First-principles data

| Crystal | Space group | experimental value | Theory | Remark | E_form [eV/atom] |
|---|---|---|---|---|---|
| C₂CrMo₂N₂V | P-3m1 | - | optPBE-vdW | - | -0.4 |
| manganese disulfide | P-3m1 | MnS2 (hauerite, Pa-3): formation enthalpy -223.8 kJ/mol (298 K) | RPA@PBEsol | doubtful: it includes the strain energy of another functional's geometry | -0.7 |
| AlNi₂Pd | P4/mmm | - | WC | doubtful: it includes the strain energy of another functional's geometry | -0.5 |
| Ge₄PtS₃Te₂ | I4mm | - | DFT-LDA | doubtful: it includes the strain energy of another functional's geometry | -0.1 |
| CCr₂Ta | Cmmm | - | DFT (PBEsol) | - | -0.2 |
| Au₈In₂Sb | C2/m | - | PET-MAD-S 1.6 (machine-learned potential) | - | 0.0 |
| KNbO₆Sc₂ | C2/m | - | MS-PBEl | doubtful: it includes the strain energy of another functional's geometry | -2.9 |
| CaMgOS | P6₃mc | - | TM | - | -2.3 |
| AgBGeO₄ | I-4 | - | DFT (r2SCAN) | - | -1.7 |
| Cl₄K₂RbTl | P2/m | - | AM05 | - | -1.8 |
| GaNbZn | P6₃/mmc | - | RPA@r2SCAN | - | -0.2 |
| CoAgCuAl5 | P3m1 | - | hybrid DFT (HSE06) | doubtful: it includes the strain energy of another functional's geometry | -0.1 |
| PbPd₂ | P6₃/mmc | - | AM05 | - | -0.2 |
| ordered WSe₁.₅Te₀.₂₅S₀.₂₅ | P1 | - | mBEEF | doubtful: it includes the strain energy of another functional's geometry | -0.4 |
| aluminium niobate | P2₁2₁2 | - | DFT-LDA | doubtful: it includes the strain energy of another functional's geometry | -3.2 |
| Ru₃Si₄ | C2/m | - | SevenNet-l3i5 (machine-learned potential) | - | -0.4 |